Calculated properties

## Bi2TeS (R3m)
LDA results
remark: without LO-TO splitting
highest zone-center phonon frequency: 161 cm⁻¹

## Sc3Pt2Au (P4/mmm)
PET-OMat-S (machine-learned potential) results
remark: without LO-TO splitting
highest zone-center phonon frequency: 255 cm⁻¹

## Sc2InN3 (Immm)
r2SCAN results
remark: without LO-TO splitting
highest zone-center phonon frequency: 559 cm⁻¹

## InAlPSb (Pmm2, no. 25), same cell size and shape as InGaPSb
HSE06 results
remark: without LO-TO splitting
highest zone-center phonon frequency: 387 cm⁻¹

## CaMgVI6 (P312, no. 149), biaxial ε∥ = -1%, (0001) plane
rVV10 results
remark: without LO-TO splitting
highest zone-center phonon frequency: 223 cm⁻¹

## Nb2CdCl6 (C2/m, no. 12)
r2SCAN+D3(BJ) results
remark: without LO-TO splitting
highest zone-center phonon frequency: 344 cm⁻¹

## CoB2 (P6_3/mmc, no. 194), same cell size and shape as RuB2
PBEsol results
remark: without LO-TO splitting
highest zone-center phonon frequency: 614 cm⁻¹

## AsP (P-3m1, no. 164)
vdW-DF-C09 results
remark: doubtful: it relaxed to a cell whose proportions differ from the given one's by over 8%; without LO-TO splitting
highest zone-center phonon frequency: 403 cm⁻¹

## ScNb2B4 (Immm, no. 71)
PET-OMAD-S (machine-learned potential) results
remark: without LO-TO splitting
highest zone-center phonon frequency: 704 cm⁻¹

## Pb3SiGe4 (R3m, no. 160), same cell size and shape as Sn3SiGe4
r2SCAN results
remark: without LO-TO splitting
highest zone-center phonon frequency: 367 cm⁻¹

## RbLiBr2 (Immm), +1.5% uniaxial strain along [100]
PBEsol results
remark: without LO-TO splitting
highest zone-center phonon frequency: 368 cm⁻¹

## alpha-ThSi2-type LaGe2, +0.5% axial strain in the [001] direction
HSE06 results
remark: without LO-TO splitting
highest zone-center phonon frequency: 218 cm⁻¹